First-principles data

the study of doping limits (r²SCAN+rVV10, against HSE06's band edges) gives Ag2 Cd1 S4 Si1 (space group Pc, monoclinic) a p-type Fermi-level pinning energy above the valence-band maximum of 0.48 eV, an n-type pinning energy below the CBM of 1.02 eV and a lesser of the p-type doping limit above EV and the n-type doping limit below EC of 0.48 eV. the study of doping limits (r²SCAN+rVV10, against HSE06's band edges) predicts that cadmium telluride (CdTe) (space group P6_422, hexagonal) has a p-type Fermi-level pinning energy above the valence-band maximum of 0.08 eV.